First-principles data

Task: estimate the HSE06 result for trigonal ordered In0.5Ga0.5Sb (space group P3m1).
Answer: calculated band gap 0.0 eV
When In0.5Ga0.5Sb (alloy, F-43m) is measured, the band gap is 0.34 eV.

Task: estimate the WC result for rhombohedral La2PdCuO6 (space group R-3) (+2% biaxial strain parallel to (0001)).
Answer: calculated band gap 0.0 eV

Task: estimate the PBEsol result for RuO2 (space group C2/m) (+1% biaxial strain in the (001) plane, other dimensions held).
Answer: calculated band gap 0.0 eV
Experimentally, unstrained RuO2 (rutile, P42/mnm) has a band gap of 0 eV (metallic, no gap).

Q: What does HSE06 give for orthorhombic BeSe2 (space group Pnnm)?
A: The calculated band gap is 1.1 eV.

Task: estimate the PBEsol+SOC result for cubic MgFeIr2 (space group Fm-3m).
Answer: calculated band gap 0.0 eV

Q: What does HSEsol give for hexagonal ordered Hf0.5Ti0.5As0.5Sb0.5 (space group P63mc)?
A: The calculated band gap is 0.0 eV.

Q: What does PBEsol give for tetragonal RuNiPt6 (space group I4/mmm)?
A: The calculated band gap is 0.0 eV.

Task: estimate the PBEsol+DMFT result for Ti2AlC MAX phase (space group P63/mmc) (under uniaxial strain of -1% in the [0001] direction).
Answer: calculated band gap 0.0 eV
In the lab, unstrained Ti2AlC (MAX phase, P63/mmc) shows a band gap of 0 eV (a metal, no gap).

Q: What does r2SCAN+rVV10 give for CoPtNiSi3 (space group Pmm2) (-3.6% uniaxial strain along [100], other dimensions held)?
A: The calculated band gap is 0.0 eV.

Task: estimate the rev-vdW-DF2 result for cubic ordered Sn0.5Si2.5N4 (space group F-43m).
Answer: calculated band gap 3.4 eV

Task: estimate the GW (G0W0 from HSE06) result for orthorhombic BiN2F5 (space group Immm) (at the lattice parameters of SbN2F5).
Answer: calculated band gap 7.3 eV

Task: estimate the LDA result for orthorhombic Ru5Ni3 (space group Cmmm) (at the lattice parameters of Co5Ni3).
Answer: calculated band gap 0.0 eV